DFT results

* BaCuSeF (P4/nmm), on the lattice of BaCuTeF: PBEsol average nearest-neighbor distance 2.623 angstrom, average of the 4 shortest interatomic distances from the Se site 2.564 angstrom
* Rh5Cu2 (Immm), -1.2% uniaxial strain along [001]: PET-OMAD-S (machine-learned potential) energy difference ΔE with respect to the unstrained lattice 1.723 meV atom⁻¹, uniaxial stress (tension positive) -3.711 GPa